First-principles data

According to r2SCAN+rVV10, a (0001)-oriented CdHg2Cl6 surface [P-31m] has a specific surface energy of 0.11 J m⁻². According to DFT-r2SCAN, the (01-12) surface of SnMo6S8 [R-3] has a specific surface energy of 0.49 J m⁻². At the r2SCAN+rVV10 level, a (010)-oriented AlWB MAB phase surface shows a specific surface energy of 2.36 J m⁻². At the DFT-PBE level, the (211) surface of HgTe [F-43m] shows a specific surface energy of 0.16 J m⁻². At the r2SCAN+rVV10 level, the (111) surface of BaSrPdBi [F-43m] shows a specific surface energy of 0.46 J m⁻². According to r2SCAN+rVV10, a (010)-oriented InBeF3 surface [Pca21] has a specific surface energy of 0.15 J m⁻². At the r2SCAN+rVV10 level, a (0001)-oriented β-ZrNBr surface shows a specific surface energy of 0.13 J m⁻². At the DFT-r2SCAN level, a (0001)-oriented Cu3Mg5Sb5 surface [P3m1] shows a specific surface energy of 0.59 J m⁻². According to DFT-PBE, a (001)-oriented Nb4Ca surface [P4/nmm] has a specific surface energy of 0.45 J m⁻². At the DFT-PBE level, the (001) surface of BaIrSi [P4/nmm] shows a specific surface energy of 0.20 J m⁻². At the r2SCAN+rVV10 level, a (0001)-oriented Ti4CH3 surface [R-3m] shows a specific surface energy of 1.69 J m⁻². According to DFT-r2SCAN, a (010)-oriented MoP2 surface [Cmc21] has a specific surface energy of 1.38 J m⁻². According to DFT-r2SCAN, a (10-10)-oriented Ag2Ca3Si4 surface [P-62m] has a specific surface energy of 0.95 J m⁻². According to DFT-r2SCAN, a (001)-oriented LuLiO2 surface [I41/amd] has a specific surface energy of 0.88 J m⁻². At the r2SCAN+rVV10 level, a (311)-oriented rock-salt PbTe surface [Fm-3m] shows a specific surface energy of 0.44 J m⁻². According to DFT-r2SCAN, a (015)-oriented AuAgBa2 surface [Amm2] has a specific surface energy of 0.46 J m⁻². According to DFT-r2SCAN, a (102)-oriented NiBaC2 surface [Amm2] (no spin) has a specific surface energy of 0.65 J m⁻². At the DFT-PBE level, a (001)-oriented Ni2Th surface [I4/mmm] (no spin) shows a specific surface energy of 0.81 J m⁻². According to DFT-PBE, a (001)-oriented Ru4YCsAs4 surface [P4/mmm] (another cut) has a specific surface energy of 0.42 J m⁻². At the r2SCAN+rVV10 level, the (10-12) surface of CaYCuI6 [P312] (remark: perhaps lowered by a distortion) shows a specific surface energy of 0.16 J m⁻². At the DFT-PBE level, a (110)-oriented L10 HgPd surface shows a specific surface energy of 0.73 J m⁻². At the r2SCAN+rVV10 level, a (0001)-oriented Be3BaO4 surface [P-62c] shows a specific surface energy of 0.92 J m⁻². According to r2SCAN+rVV10, a (10-11)-oriented PbCuPd surface [P63/mmc] (remark: perhaps lowered by a distortion) has a specific surface energy of 0.72 J m⁻². At the DFT-r2SCAN level, a (103)-oriented BaLi2O2 surface [I4/mcm] shows a specific surface energy of 0.59 J m⁻². At the r2SCAN+rVV10 level, the (112) surface of ThIrGe3 [I4mm] shows a specific surface energy of 1.22 J m⁻². According to DFT-r2SCAN, a (20-23)-oriented GaTi2N surface [P63/mmc] has a specific surface energy of 2.10 J m⁻². According to r2SCAN+rVV10, the (110) surface of Hf2ReAu [Fm-3m] has a specific surface energy of 2.23 J m⁻². At the DFT-r2SCAN level, the (100) surface of TiRh2Cu [P4/mmm] shows a specific surface energy of 2.30 J m⁻². According to DFT-PBE, a (001)-oriented C49 HfSi2 surface has a specific surface energy of 1.43 J m⁻². According to DFT-PBE, a (011)-oriented OsRe surface [Pmma] has a specific surface energy of 3.18 J m⁻². According to DFT-r2SCAN, a (0001)-oriented Rh7Ac3Li2 surface [R-3m] (another cut) has a specific surface energy of 1.13 J m⁻². According to DFT-r2SCAN, a (010)-oriented Ta2B surface [Cmcm] has a specific surface energy of 3.58 J m⁻².